DFT-PBEsol gives Cs4TeSe (P4/mmm) an effective mass of electrons of 0.32 m_e.
revPBE0 predicts that MoTe₂ (P-6m2) has a computed energy band gap of 2.2 eV. In the lab, MoTe2 (2H, P63/mmc) shows a band gap of 1.0 eV (bulk, indirect).
DFT-PBEsol predicts that Ca₆SeS₅ (P-62m) has a bulk modulus of 59 GPa.
vdW-DF2 predicts that MgZn₃Se₂Te₂ (P3m1) has a mean atomic volume of 30 Å³/atom.
DFT-r2SCAN gives SrLaNO (R3m) a highest Γ-point phonon frequency of the simulation cell of 469.7 cm-1.
HSE03 predicts that FrRb₃TeSe (I2₁2₁2₁) has a mean atomic volume of 51 Å³/atom.
PET-MAD-S 1.6 (machine-learned potential) gives NiPtB₂ (I-4m2) (under 4.5 GPa pressure) (remark: without LO-TO splitting) a highest-frequency Γ mode without LO–TO splitting of 960 cm-1.
DFT-r2SCAN gives MgCd3S3Se (P3m1) (+1.2% biaxial strain in the (0001) plane) a wavenumber of the lowest-lying optical phonon at the Brillouin zone centre (negative if imaginary) of 33.47 cm-1, a direction-averaged optical dielectric constant of 5.145 and a long-wavelength index of refraction (isotropic average) of 2.268.
DFT (LDA) gives TiGaB (P-6m2) (-0.5% biaxial strain in the (0001) plane) a mean atomic volume of 12 Å³/atom.
r²SCAN+D3(BJ) gives Be₄TeO₇ (F-43m) a computed energy band gap of 2.4 eV.
r²SCAN+D3(BJ)-ATM predicts that CsCd₂GaSe₄ (I-42m) has a computed energy band gap of 0.6 eV.
DFT-PBEsol predicts that AuCuGa₂O₄ (P-6m2) has an elastic tensor component C33 of 476.6 GPa, an elastic tensor component C44 of 29.88 GPa, an isotropic Poisson ratio (VRH) of 0.342, a longitudinal acoustic velocity (polycrystalline average) of 5.473 km s⁻¹, a transverse wave speed c_T in a polycrystalline solid of 2.682 km s⁻¹ and a Debye temperature from elastic constants of 398.1 K.